Calculated properties

tetragonal Sc₄FeAl₃ (P4/mmm), +0.8% equibiaxial strain in (001) by PET-OMat-S (machine-learned potential) → energy difference ΔE with respect to the unstrained lattice 0.696 meV per atom, average of the two in-plane principal stresses (tension taken as positive) 0.730 GPa
cubic antiperovskite Ba₃SnO, +1.5% equibiaxial strain in (001) by r2SCAN+SOC → energy difference ΔE with respect to the unstrained lattice 3.669 meV per atom, average of the two in-plane principal stresses (tension taken as positive) 1.167 GPa